DFT results

DFT (PBEsol) run on hcp Fe (P63/mmc), Rh substituting for Fe, 1 in 36 (remark: doubtful: the cells may be in different spin or electronic states, so their differences needn't come from the stated change) finished: total spin magnetic moment of the cell = 0.863 μB
HSE06+D3 run on SiSe (Cmc21), ultrathin sheet, layer count 2 (remark: doubtful) finished: valence band maximum below the vacuum level = 4.95 eV
MACE-MPA-0 (machine-learned potential) run on GaCr2C MAX phase, scandium-on-chromium substitution, 1/16 substitution finished: ΔE_sub = -0.76 eV
optPBE-vdW run on TaTiN (P3m1), zirconium-on-titanium substitution, x_Zr = 25% finished: near-Fermi-level density of states (DOS, window half-width ≈ 0.4 eV) = 0.348 states/eV per atom